MnCo4Pd (space group P2/m) by optB88-vdW (remark: doubtful: it includes the strain energy of another functional's geometry) => formation energy 0.08 eV per atom